Simulation summary

With r²SCAN, we obtain for the LiTa3Os4 (105) surface (space group I4/mmm) a workfunction of 3.99 eV.

Calculations on the La2BC (201) surface (space group C2/m) with r²SCAN yield a workfunction of 2.69 eV.

Calculations on the (0001) surface of Hf3In2C2 (space group R-3m) with r²SCAN yield a workfunction of 4.14 eV.

With r²SCAN, we obtain for the Hf2Hg2N (0001) surface (space group P-3m1) a workfunction of 4.65 eV.